First-principles data

compound  space group  system  method  computed Eg [eV]
orthorhombic AlIn3As2Sb2  Pmm2  under uniaxial strain of +3% in the [010] direction, other dimensions fixed  r²SCAN0  1.15